First-principles data

[r2SCAN+U] YZn₁₅V₁₆O₄₈ (#1): density = 5.13 g/cm³, ΔE vs. competing phases = 39 meV atom⁻¹
[r²SCAN] AgTi₁₅N₈ (#44): density = 5.21 g/cm³, ΔE vs. competing phases = 158 meV atom⁻¹, crystal binding energy relative to isolated atoms = 5.93 eV atom⁻¹, density of states at the Fermi level = 0.68 per eV per atom
[r2SCAN+rVV10] MoAl₃₁Bi₁₆Sb₁₆ (#5): density = 5.29 g/cm³, ΔE vs. competing phases = 89 meV atom⁻¹, crystal binding energy relative to isolated atoms = 3.30 eV atom⁻¹
[r²SCAN] Ru2P (Pnma): density = 9.82 g/cm³, crystal binding energy relative to isolated atoms = 5.77 eV atom⁻¹, density of states at the Fermi level = 0.473 per eV per atom [experiment: density = 9.855 g/cm³ (x-ray)]
[r²SCAN] La₄PtSi₅O₁₈ (#1): density = 4.96 g/cm³, ΔE vs. competing phases = 142 meV atom⁻¹, crystal binding energy relative to isolated atoms = 6.42 eV atom⁻¹
[r²SCAN] hexagonal FeInO₃: density = 6.19 g/cm³, ΔE vs. competing phases = 13 meV atom⁻¹, crystal binding energy relative to isolated atoms = 4.87 eV atom⁻¹
[r²SCAN] GdNiAl₄ (#63): density = 5.22 g/cm³, ΔE vs. competing phases = -1 meV atom⁻¹, crystal binding energy relative to isolated atoms = 4.41 eV atom⁻¹, density of states at the Fermi level = 0.32 per eV per atom
[r2SCAN+rVV10] Zn₅SeS₄ (#82): density = 4.45 g/cm³, ΔE vs. competing phases = 4 meV atom⁻¹, crystal binding energy relative to isolated atoms = 3.28 eV atom⁻¹
[r2SCAN+rVV10] Cd₅TeS₄ (#119): density = 5.08 g/cm³, ΔE vs. competing phases = 23 meV atom⁻¹, crystal binding energy relative to isolated atoms = 2.85 eV atom⁻¹
[r2SCAN+rVV10] Pb₂GeTeSe₂ (#156): density = 7.53 g/cm³, ΔE vs. competing phases = 40 meV atom⁻¹, crystal binding energy relative to isolated atoms = 3.46 eV atom⁻¹
[r²SCAN] Mg₃Ag₇In₂ (#139): density = 8.00 g/cm³, ΔE vs. competing phases = 2 meV atom⁻¹, crystal binding energy relative to isolated atoms = 2.65 eV atom⁻¹, density of states at the Fermi level = 0.22 per eV per atom
[optB86b-vdW] NbTe5 (Cmcm): density = 6.53 g/cm³, ΔE vs. competing phases = 65 meV atom⁻¹, density of states at the Fermi level = 0.53 per eV per atom